With DFT (r2SCAN), we obtain for SnPbGe₂ (Pmm2) (-2.4% biaxial strain in the (100) plane) (remark: doubtful) an E(ε) − E(0) of 9.510 meV/atom.
With DFT (r2SCAN), we obtain for tetragonal indium monotelluride (I4/mcm) (+6.75% shear strain between [001] and [100]) an E(ε) − E(0) of 6.413 meV/atom and a shearing stress of 0.907 GPa.
With DFT (r2SCAN), we obtain for K₄SbTaO₆ (P3) (-4.5% uniaxial strain along [0001]) an E(ε) − E(0) of 15.94 meV/atom and a σ (uniaxial, tension positive) of -6.975 GPa.
With DFT (PBEsol), we obtain for a sheet of TiPBr (+3% uniaxial strain in its plane, at right angles to a shortest lattice vector, other dimensions held) an E(ε) − E(0) of 10.57 meV/atom and a 2D uniaxial stress σ (positive in tension) of 3.813 N/m.
With PET-OMat-S (machine-learned potential), we obtain for Mg3Cd4SeTe6 (Cm) (+2% biaxial strain in the (001) plane, other dimensions held) an E(ε) − E(0) of 6.548 meV/atom and an average of the two in-plane principal stresses (tension taken as positive) of 1.456 GPa.
With PBE+D3(BJ), we obtain for AlBNP (P6̄m2) (-1.6% biaxial strain in the (0001) plane) an E(ε) − E(0) of 14.20 meV/atom and an average of the two in-plane principal stresses (tension taken as positive) of -10.42 GPa.
With MACE-MPA-0 (machine-learned potential), we obtain for Ba2NbSnO6 (P4/mmm) (+1.5% biaxial strain in the (001) plane, other dimensions held) an E(ε) − E(0) of 5.417 meV/atom and an average of the two in-plane principal stresses (tension taken as positive) of 3.753 GPa.
With DFT (r2SCAN), we obtain for a sheet of WAsBr (+2% biaxial strain in its plane) an E(ε) − E(0) of 8.957 meV/atom and an average in-plane stress σ_2D (+ tensile, − compressive) of 2.292 N/m.